Calculated properties

the gas-phase abstraction Rh(MeCp)(chd) + F → Rh(cyclo[CH2CHCHCHCHCH])(MeCp) + HF, chd: 1,3-cyclohexadiene / PBE0-D3(BJ)//ωB97X-D3(BJ) (remark: the same calculation in ωB97M-V missed its lab check on activation energies) / activation enthalpy at 298 K relative to the separated reactants on the doublet surface: -161.3 kJ/mol
gas-phase ligand-exchange reaction Rh(CH2CHCH2)(CO)2 + In(CH3)3 → Rh(CH3)(CO)2 + In(CH2CHCH2)(CH3)2 / PW6B95-D3(BJ)//ωB97X-D3(BJ) (remark: not checked against measurements; the saddle lies below the separated products) / activation enthalpy at 298 K relative to the separated reactants on the singlet surface: 40.6 kJ/mol
gas-phase ligand-exchange reaction IrCl3 + SiH2I2 → IrCl2I + SiH2ClI / CCSD(T)//ωB97X-D3(BJ) (remark: not checked against measurements; strong spin-orbit coupling is left out; its basis overbinds saddles with such heavy atoms, so the barrier is probably too low) / TS enthalpy relative to isolated reactants (triplet surface, T = 298 K): -46.3 kJ/mol
gas-phase conversion of In(CH3)(OH)2 to In(OH)3 via protonolysis by H2O with release of CH4 / r2SCAN-D4//ωB97X-D3(BJ) (remark: the same calculation in ωB97M-V missed its lab check on activation energies) / activation enthalpy at 298 K relative to the separated reactants on the singlet surface: 60.4 kJ/mol
gas-phase protolysis TaH3Cp2 + CH3OH → TaH2(CH3O)Cp2 + H2 / PBE0-D3(BJ)//ωB97X-D3(BJ) (remark: the same calculation in ωB97M-V missed its lab check on activation energies) / activation enthalpy at 298 K relative to the separated reactants on the singlet surface: 124.9 kJ/mol
gas-phase protolysis Ti(CH3CH(CH3)O)4 + HI → Ti(CH3CH(CH3)O)3I + CH3CH(CH3)OH / PW6B95-D3(BJ)//ωB97X-D3(BJ) (remark: the same calculation in ωB97M-V missed its lab check on activation energies; the saddle lies below the separated products) / activation enthalpy at 298 K relative to the separated reactants on the singlet surface: -28.9 kJ/mol
gas-phase protolysis TaH3Cp2 + PH3 → TaH2(PH2)Cp2 + H2 / PBE0-D3(BJ)//ωB97X-D3(BJ) (remark: the same calculation in ωB97M-V missed its lab check on activation energies) / activation enthalpy at 298 K relative to the separated reactants on the singlet surface: 153.9 kJ/mol
the gas-phase oxidative addition CuCp + CH3OH → CuH(CH3O)Cp / PW6B95-D3(BJ)//ωB97X-D3(BJ) (remark: the same calculation in ωB97M-V missed its lab check on activation energies) / activation enthalpy at 298 K relative to the separated reactants on the singlet surface: 83.9 kJ/mol
the gas-phase protolysis Mo(CH2CHCH2)Cp(CO)2 + (CH3)2NNH2 → Mo(CH3N(CH3)NH)Cp(CO)2 + CH3CHCH2 / PW6B95-D3(BJ)//ωB97X-D3(BJ) (remark: the same calculation in ωB97M-V missed its lab check on activation energies) / activation enthalpy at 298 K relative to the separated reactants on the singlet surface: 117.5 kJ/mol
the gas-phase silylation Zr(N(CH3)2)4 + SiH4 → Zr(N(CH3)2)3(SiH3) + HN(CH3)2 / PBE0-D3(BJ)//ωB97X-D3(BJ) (remark: not checked against measurements) / activation enthalpy at 298 K relative to the separated reactants on the singlet surface: 85.4 kJ/mol
gas-phase ligand exchange Ir(Me-amd)(CO)2 + SiH2Cl2 → IrCl(CO)2 + SiH2ClN(C(CH3)(NCH3))(CH3), Me-amd: N,N'-dimethylacetamidinate / PW6B95-D3(BJ)//ωB97X-D3(BJ) (remark: not checked against measurements; the saddle lies below the separated products) / activation enthalpy at 298 K relative to the separated reactants on the singlet surface: 41.7 kJ/mol
the gas-phase addition Ta((CH3)3CN)(N(CH3)2)3 + Si2H6 → Ta(SiH3NC(CH3)3)(N(CH3)2)3(SiH3) / r2SCAN-D4//ωB97X-D3(BJ) (remark: not checked against measurements; a lower saddle may exist) / activation enthalpy at 298 K relative to the separated reactants on the singlet surface: 115.8 kJ/mol